First-principles data

Ba2Sc2Ag2Te5Se (Amm2) by PBEsol -> cell volume per atom 28.3 Å³/atom
Cu2CrS4 (I-42m) by HSE06 -> calculated band gap E_g 1.15 eV
ScZnGaO4 (Imma) by r2SCAN -> E_f -2.57 eV per atom
LaAg2Al2 (I4/mmm), +0.75% biaxial strain in the (110) plane by HSE06 -> cell volume per atom 21.8 Å³/atom